1. rutile GeO2 (P42/mnm), interstitial Al, charge +3: PBEsol on-site force constant of Al along the softest direction 10.6 eV/Å², middle eigenvalue of the on-site force-constant matrix of Al 20.4 eV/Å², on-site force constant of Al along the stiffest direction 44.7 eV/Å²
2. ZnInGaO4 (R3m), interstitial Al, ordered model, charge +3: r²SCAN on-site force constant of Al along the softest direction 12.2 eV/Å², middle eigenvalue of the on-site force-constant matrix of Al 20.0 eV/Å², on-site force constant of Al along the stiffest direction 32.1 eV/Å²